Computed values

Task: estimate the TASK result for interstitial H near the interface of amorphous Al2O3 on bixbyite In2O3(001) (2.6 Å into the bixbyite In2O3 from interface 2, bonded to 1 O at charge +1, bonded to 1 In at charge -1) (remark: one site in one model; one charge is only metastable; the same calculation in HSE06 missed its lab check).
Answer: +1/0 transition level above the VBM of bixbyite In2O3 4.92 eV and +1/-1 transition level above the VBM of bixbyite In2O3 3.28 eV